First-principles data

AgInNi in F-43m, No. 216 by r²SCAN -> formation energy per atom 0.1 eV atom⁻¹
AsB<sub>4</sub>N<sub>3</sub> in P-43m, No. 215 by MACE-MPA-0+D3(BJ) (machine-learned potential) -> cell volume per atom 8 Å^3/atom